Calculations on ordered Cd0.6Hg0.4Se [Imm2, no. 44] with HSE06 yield a calculated energy gap of 0.74 eV.